Simulation summary

Calculations on Co on Hf's site at the I2 stacking fault on (0001) in Hf in P63/mmc with DFT (r2SCAN) (remark: this method missed its lab check; a lower structure may be missing) yield a change in fault energy per 1% of sites, estimated for a dilute random solid solution of -11.2 mJ/m².